amorphous Ga-Zn oxide (Ga:Zn = 1:1), Zn atom (bonded to 4 O; 2.42 Å from the defect) at interstitial H (charge +1; as a hydroxyl; nearest metals Zn at 2.2 Å, Ga at 2.3 Å, Zn at 2.4 Å, Zn at 2.6 Å and Ga at 2.6 Å) by DFT-r2SCAN (remark: not checked against measurements; a learned potential made the glass; without the cell's charged background, about 0.2 eV higher per unit of positive charge; with the core hole its sign may differ) => initial-state Zn 1s core-level binding energy shift relative to the Zn average in the defect-free film -0.07 eV, initial-state Zn 1s core-level shift (CLS) from the same atom's binding energy in the pristine structure -0.09 eV
a-In–Ga–Zn–O with cation ratio In:Ga:Zn = 1:3:6, Zn atom (bonded to 5 O; 2.70 Å from the defect) at an O vacancy with one H 2.9 Å away (charge -1; as H on metal; the missing O was bonded to 1 Ga and 2 Zn; the metals nearest to the vacant site are Ga at 1.5 Å, Zn at 1.7 Å, Zn at 1.8 Å, Zn at 2.7 Å and Ga at 3.3 Å) by DFT-r2SCAN (remark: not checked against measurements; a learned potential made the glass; metals trap two of the electrons, and in HSE06 such forms are almost never as stable as charge +1; without the cell's charged background, about 0.2 eV higher per unit of positive charge; with the core hole its sign may differ) => initial-state Zn 1s core-level binding energy shift relative to the Zn average in the defect-free film -0.23 eV, initial-state Zn 1s core-level shift (CLS) from the same atom's binding energy in the pristine structure 0.21 eV
a-Ga-Zn-O (cation ratio Ga:Zn = 1:5), Zn atom (with a share of the trapped electrons; neighbours O at 1.96, 2.05 and 2.19 Å; nearest metal Zn at 2.64 Å; 1.65 Å from the defect) at an O vacancy (charge 0; the missing O was bonded to 4 Zn; nearest metals Zn at 1.6 Å, Zn at 1.7 Å, Zn at 1.7 Å, Zn at 2.0 Å and Zn at 3.1 Å) by DFT-r2SCAN (remark: not checked against measurements; a learned potential made the glass; with the core hole its sign may differ) => initial-state Zn 1s core-level binding energy shift relative to the Zn average in the defect-free film 1.44 eV, initial-state Zn 1s core-level shift (CLS) from the same atom's binding energy in the pristine structure 1.02 eV
a-In-Zn-O (cation ratio In:Zn = 1:2), Zn atom (bonded to 4 O; 2.37 Å from the defect) at interstitial H (charge -1; as a hydroxyl; nearest metals Zn at 2.4 Å, In at 2.5 Å, Zn at 2.6 Å, In at 2.7 Å and Zn at 2.7 Å) by DFT-r2SCAN (remark: not checked against measurements; a learned potential made the glass; it may ionize in a larger cell; metals trap two of the electrons, and in HSE06 such forms are almost never as stable as charge +1; without the cell's charged background, about 0.2 eV higher per unit of positive charge; with the core hole its sign may differ) => initial-state Zn 1s core-level binding energy shift relative to the Zn average in the defect-free film 0.05 eV, initial-state Zn 1s core-level shift (CLS) from the same atom's binding energy in the pristine structure -0.03 eV
amorphous In-Zn oxide (In:Zn = 1:5), Zn atom (bonded to 4 O; 3.67 Å from the defect) at interstitial H (charge -1; as H on metal; nearest metals Zn at 1.7 Å, Zn at 1.7 Å, Zn at 2.6 Å, In at 2.6 Å and In at 3.3 Å) by DFT-r2SCAN (remark: not checked against measurements; a learned potential made the glass; usually not the lowest form at this charge; without the cell's charged background, about 0.2 eV higher per unit of positive charge; with the core hole its sign may differ) => initial-state Zn 1s core-level binding energy shift relative to the Zn average in the defect-free film -0.23 eV, initial-state Zn 1s core-level shift (CLS) from the same atom's binding energy in the pristine structure 0.06 eV
a-In-Zn-O (cation ratio In:Zn = 2:1), Zn atom (bonded to 4 O; 3.92 Å from the defect) at interstitial H (charge +1; as a hydroxyl; nearest metals Zn at 2.4 Å, Zn at 2.5 Å, Zn at 2.5 Å, In at 2.8 Å and Zn at 2.9 Å) by DFT-r2SCAN (remark: not checked against measurements; a learned potential made the glass; without the cell's charged background, about 0.2 eV higher per unit of positive charge; with the core hole its sign may differ) => initial-state Zn 1s core-level binding energy shift relative to the Zn average in the defect-free film 0.00 eV, initial-state Zn 1s core-level shift (CLS) from the same atom's binding energy in the pristine structure 0.15 eV
a-In–Ga–Zn–O with cation ratio In:Ga:Zn = 2:1:3, Zn atom (bonded to 4 O; 3.13 Å from the defect) at an O vacancy holding one H (charge -1; as H on metal; the missing O was bonded to 1 In, 1 Ga and 1 Zn; nearest metals Zn at 1.7 Å, Ga at 1.7 Å, In at 2.3 Å, In at 2.8 Å and Zn at 3.2 Å) by DFT-r2SCAN (remark: not checked against measurements; a learned potential made the glass; it may ionize in a larger cell; metals trap two of the electrons, and in HSE06 such forms are almost never as stable as charge +1; without the cell's charged background, about 0.2 eV higher per unit of positive charge; with the core hole its sign may differ) => initial-state Zn 1s core-level binding energy shift relative to the Zn average in the defect-free film 0.14 eV, initial-state Zn 1s core-level shift (CLS) from the same atom's binding energy in the pristine structure -0.12 eV
a-Ga-Zn-O (cation ratio Ga:Zn = 1:2), Zn atom (bonded to 4 O; 3.48 Å from the defect) at an O vacancy (charge +2; the missing O was bonded to 2 Ga and 2 Zn; nearest metals Zn at 2.1 Å, Ga at 2.2 Å, Ga at 2.5 Å, Zn at 2.6 Å and Zn at 3.1 Å) by DFT-r2SCAN (remark: not checked against measurements; a learned potential made the glass; includes a lasting rearrangement of the glass; without the cell's charged background, about 0.2 eV higher per unit of positive charge; with the core hole its sign may differ) => initial-state Zn 1s core-level binding energy shift relative to the Zn average in the defect-free film 0.52 eV, initial-state Zn 1s core-level shift (CLS) from the same atom's binding energy in the pristine structure -0.02 eV
a-Ga-Zn-O (cation ratio Ga:Zn = 5:1), Zn atom (bonded to 5 O; 3.17 Å from the defect) at an O vacancy holding one H (charge -1; as H on metal; the missing O was bonded to 3 Ga; nearest metals Ga at 1.6 Å, Ga at 2.1 Å, Ga at 2.2 Å, Zn at 3.2 Å and Ga at 3.6 Å) by DFT-r2SCAN (remark: not checked against measurements; a learned potential made the glass; metals trap two of the electrons; without the cell's charged background, about 0.2 eV higher per unit of positive charge; with the core hole its sign may differ) => initial-state Zn 1s core-level binding energy shift relative to the Zn average in the defect-free film -0.02 eV, initial-state Zn 1s core-level shift (CLS) from the same atom's binding energy in the pristine structure 0.07 eV
a-In-Zn-O (cation ratio In:Zn = 1:3), Zn atom (bonded to 4 O; 3.50 Å from the defect) at an O vacancy holding one H (charge +1; as H on metal; the missing O was bonded to 4 Zn; nearest metals Zn at 1.9 Å, Zn at 2.0 Å, Zn at 2.0 Å, Zn at 3.0 Å and Zn at 3.5 Å) by DFT-r2SCAN (remark: not checked against measurements; a learned potential made the glass; without the cell's charged background, about 0.2 eV higher per unit of positive charge; with the core hole its sign may differ) => initial-state Zn 1s core-level binding energy shift relative to the Zn average in the defect-free film 0.04 eV, initial-state Zn 1s core-level shift (CLS) from the same atom's binding energy in the pristine structure 0.17 eV
a-In–Ga–Zn–O with cation ratio In:Ga:Zn = 1:1:2, Zn atom (bonded to 4 O; 3.44 Å from the defect) at an O vacancy holding two H (charge 0; as two H on metals; the missing O was bonded to 2 In and 2 Zn; nearest metals Zn at 1.8 Å, In at 2.2 Å, In at 2.4 Å, Zn at 2.6 Å and Ga at 3.3 Å) by DFT-r2SCAN (remark: not checked against measurements; a learned potential made the glass; with the core hole its sign may differ) => initial-state Zn 1s core-level binding energy shift relative to the Zn average in the defect-free film 0.23 eV, initial-state Zn 1s core-level shift (CLS) from the same atom's binding energy in the pristine structure 0.03 eV